Computed values

When the initial uptake of dicarbonyl(cyclopentadienyl)cobalt after the inhibitor acetylacetone (enol) (100 Pa; a full layer wherever it stays) on Ru(0001) (bare) versus SiOCH, represented by methylated amorphous SiO2 with 2.8 Si–CH3 and 1.4 OH per nm² (10 Pa precursor partial pressure) is calculated with transition-state theory on optB88-vdW//r2SCAN+rVV10 (no better than guessing on published processes) (remark: r2SCAN+rVV10 missed its lab check on sticking probabilities; first steps on ideal surfaces, not a film's selectivity; one patch of a glass that a learned potential made; the slab may have a lower form; this approach missed its lab check on selectivity; uptake on Ru(0001) may be too high), the decadic logarithm of the uptake rate ratio r(Ru(0001))/r(SiOCH) at 150 °C is 8.2, the decadic logarithm of the uptake rate ratio r(Ru(0001))/r(SiOCH) at 250 °C is 6.1 and the decadic logarithm of the uptake rate ratio r(Ru(0001))/r(SiOCH) at 350 °C is 4.6.